When a nearest-neighbor Be_i–Fe_Ga pair in wurtzite GaN (P6_3mc) (charge +2, spin 5/2, about Cs symmetry, nucleus: Ga with 4 N at 1.93 to 1.95 Å, 3.21 Å from the atom with the most spin, mean of 2 alike) is calculated with PBEsol on HSE06 geometries (remark: the isotropic part lacks core polarization), the A_iso(⁶⁹Ga) is 10.6 MHz and the dipolar hyperfine coupling T(⁶⁹Ga) (A∥ = A_iso + 2T) is 1.42 MHz.

When N_O at the perfect basal screw dislocation in hexagonal OZn (P6_3mc) (Burgers vector 1/3⟨11-20⟩, line along ⟨11-20⟩, core structure: shuffle set, in the middle of a six-membered ring, one defect per 12.9 Å of line) is calculated with DFT (r2SCAN), the nearest-neighbor distance of N at the dislocation core, charge state 0 is 2.01 Å, the Löwdin charge on N at the dislocation core in charge state 0 is -1.29 e, the m_Hirshfeld(N) at the dislocation core, q = 0 is 0.63 μ_B, the distance of the lowest-energy site from the dislocation core centre, charge state 0 is 1.2 Å and the excess Voronoi volume of its most stable site in the clean dislocation core, for charge state 0 is 0.6 %.

We ran r2SCAN+rVV10 on rescaled r2SCAN geometries on N at a vacancy trap on the Si sublattice of hexagonal Si2Ta (P6_222) (N coordinated by 1 Si and 2 Ta, vacancy formation energy included, N from NH3 releasing H2, removed Si referenced to elemental Si) (remark: not checked against measurements) and found that its solution energy E_sol excluding zero-point energy is 3.52 eV and its heat of solution with the ZPE correction calculated in r2SCAN is 3.10 eV.

When Ir(EtCp)(cod) adsorbed on Ir(211) precovered with 7.7 CO per nm² (1.82 nm² cell, cod: 1,5-cyclooctadiene) is calculated with rev-vdW-DF2 (remark: this method missed its lab check on clean surfaces; an adsorbate's ring lies on the surface, and has nearly left its metal; it binds differently on the clean surface), the change in adsorption energy relative to the clean surface (positive = weaker binding) is 2.47 eV.

We ran DFT (r2SCAN) on a Ga atom (bonded to 4 O; 3.18 Å from the defect) at an O vacancy (charge 0; the missing O was bonded to 2 Ga and 1 Zn; nearest metals Zn at 1.3 Å, Ga at 1.5 Å, Ga at 2.9 Å, Ga at 3.2 Å and Ga at 3.3 Å) in amorphous 1:4:1 indium-gallium-zinc oxide (remark: not checked against measurements; a learned potential made the glass; with the core hole its sign may differ) and found that its ΔEB(Ga 1s, initial state) with respect to the pristine-film Ga average is 0.37 eV and its initial-state Ga 1s core-level binding energy shift relative to the same atom in the defect-free structure is -0.08 eV.

We ran r2SCAN+rVV10 on SnCl4 adsorbed on clean cubic TaN(100) (distorted) (coverage 0.65 × 10¹⁴ cm⁻², molecular state) (remark: partly dissociated, with a bond stretched by over 18%; the thin slab distorts; the surface is metastable, as it has a lower form; at best metastable, as a reacted form is lower in r2SCAN+rVV10) and found that its shortest bond from adsorbate Cl to surface Ta is 2.50 Å, its shortest bond from adsorbate Sn to surface N is 2.23 Å and its largest Sn-Cl bond length change, adsorbed minus free molecule is 0.465 Å.

When the etch step (*Ge)(*GeF)GeF2 + Br(g) → (*Ge)GeBrF2 + *GeF• (Br• breaking the Ge-Ge chain bond; once the site has reacted with 1 F2) on Ge(110), with one F on each top Ge atom (1.36 nm² cell) is calculated with HSE06-D3(BJ)//r2SCAN+rVV10 (remark: not checked against measurements; without the halogen atom's spin-orbit coupling), the reaction energy referenced to the separated reactants is -1.38 eV.

We ran HSE06-D3(BJ)//r2SCAN+rVV10 on the etch step *GeF + HCl(g) → *GeF-Cl + H (on 1 O) (HCl splitting its H-Cl bond) on fluorinated rutile GeO2(110), with 5.6 terminal F and 5.6 bridging F per nm² (1.07 nm² cell) (remark: not checked against measurements; other bonds change too; sensitive to the slab's thickness) and found that its ΔE_rxn from isolated reactants to product is 1.51 eV.

We ran DD-RSH-CAM on Zr_Cd in cubic CdMg3Te4 (P-43m) (alloy with ordered site occupancies) and found that its free-to-bound emission linewidth at 300 K (electron capture in charge state +2) is 0.30 eV.

We ran hybrid DFT (HSE06) on a nearest-neighbor Va_O–Y_Al pair in corundum (Al2O3) (total spin moment of 1 μB in the +3 charge state and 0 μB in the +2 charge state) and found that its mass-weighted structural difference ΔQ = (Σ mi ΔR_i²)^½ between charge states +3 and +2 is 1.63 amu^½ Å and its maximum displacement of any atom between the q = +3 and q = +2 geometries is 0.15 Å.

When an M-phase (P21/c) ZrO2 (111) film with 6 layers of metal ions and vacuum on both sides (2 substitutional Y (surface-layer Zr site) and 1 V_O per 49 Å² supercell, clean slab) is calculated with one-shot HSE06 on r2SCAN+rVV10 orbitals and geometries (remark: not checked against measurements; the k-mesh can miss a band edge), the ionization energy of the surface near the dopants is 7.40 eV, the ionisation energy of the far face is 7.67 eV, the EA (surface nearest the dopants) is 2.21 eV, the electron affinity χ on the far side of the film is 2.48 eV and the calculated bandgap (counting any surface states) is 5.2 eV.

When AlF2I* → AlFI* + F* on the Al-terminated D0₂₃ ZrAl3(110) surface is calculated with optB88-vdW//rev-vdW-DF2 (remark: the same calculation in rev-vdW-DF2 missed its lab check), the energy barrier for the surface reaction from the adsorbed initial state is 0.51 eV and the ETS relative to the gas-phase reactant is -1.93 eV.

When B at a vacancy trap on the Co sublattice of cubic CoSi (P2_13) (B with 3 Co and 4 Si neighbors) is calculated with DFT (r2SCAN) (remark: not checked against measurements), the Eb of interstitial B to the vacancy (no ZPE, Eb > 0 for attraction) is 0.43 eV and the Eb of interstitial B to the vacancy (with ZPE, Eb > 0 for attraction) is 0.48 eV.

When an O atom (bonded to 1 In and 3 Zn at 1.91 to 2.22 Å) in amorphous In-Zn oxide (In:Zn = 1:2) (defect-free, quenched sample 5) is calculated with LAK on r2SCAN geometries (remark: such values missed their lab check; a learned potential made the glass), the C_Q (e²qQ/h) of ¹⁷O is 2.04 MHz.

We ran DFT (r2SCAN) on an O atom (bonded to 3 Ga; 3.47 Å from the defect) at an O vacancy holding two H (charge 0; as two H on metals; the missing O was bonded to 2 Ga and 2 Zn; nearest metals Zn at 1.7 Å, Ga at 2.0 Å, Ga at 2.2 Å, Zn at 2.4 Å and Zn at 3.5 Å) in amorphous Ga-Zn-O with Ga:Zn = 2:1 (remark: such values missed their lab check; a learned potential made the glass) and found that its C_Q (e²qQ/h) of ¹⁷O is 4.59 MHz and its electric-field-gradient (EFG) asymmetry η is 0.35.

We ran DFT-PBEsol on a BaTiO3/BaZrO3 superlattice (perovskite structure, (110) orientation) (1 cation layers alternating with 1, no applied stress, P4mm space group) (remark: not checked against measurements) and found that its lowest zone-center optical phonon frequency of the 40-atom cell without LO-TO splitting is 80 cm⁻¹ and its max. optical phonon freq. at Γ (40-atom cell, no NAC) is 791 cm⁻¹.